Computed values

With GFN1-xTB (tight binding), we obtain for tetragonal Ag5 Br4 F1 [I4/mmm, no. 139] (remark: without LO-TO splitting) a highest optical phonon frequency at Γ of 251 1/cm.